Calculated properties

Within DFT (r2SCAN), tetragonal KN3 [I4/mcm] is found to have a net moment of 0.0 μB per atom.
Within DFT (r2SCAN), Li7Si2 [P-3m1, no. 164] is found to have a net moment of 0.0 μB per atom.
Within r2SCAN+rVV10, AcMg2Bi2 [P-3m1] is found to have a net moment of 0.0 μB per atom.
barium metaniobate (BaNb2O6) [R3m, no. 160] was studied in DFT (r2SCAN), where its net moment equals 0.0 μB per atom.
Within r2SCAN+rVV10, rock salt lead sulfide is found to have a net moment of 0.0 μB per atom.
Na2AgAl4Si2 [I4/mmm, no. 139] was studied in DFT (r2SCAN), where its net moment equals 0.0 μB per atom.
RuPtIn2 [Fm-3m, no. 225] was studied in r2SCAN+rVV10, where its net moment equals 0.0 μB per atom.
LaThAs2 [P4/mmm, no. 123] was studied in r2SCAN+rVV10, where its net moment equals 0.0 μB per atom.
Within r2SCAN+rVV10, W2Se3S [P-6m2] is found to have a net moment of 0.0 μB per atom.
Within DFT (r2SCAN), In4O [P-3m1, no. 164] is found to have a net moment of 0.0 μB per atom.
BiTiVO6 [P21212] was studied in DFT (r2SCAN), where its net moment equals 0.0 μB per atom.
Within HSE06+D3, PdAl2Te4 [I4/m, no. 87] is found to have a net moment of 0.0 μB per atom.